Calculated properties

- Hf₀.₅Zr₀.₅O₂ in the tetragonal P42/nmc structure with Tm replacing 12.5% of the cations, charge-balanced by vacancies on 3.12% of the O sites, no applied stress, one SQS realization with cell contents Hf₁₄Zr₁₄Tm₄O₆₂: DFT (LDA) (remark: the same calculation in r2SCAN+rVV10 missed its lab check) energy relative to the polar orthorhombic Pca2_1 phase -31.1 meV per formula unit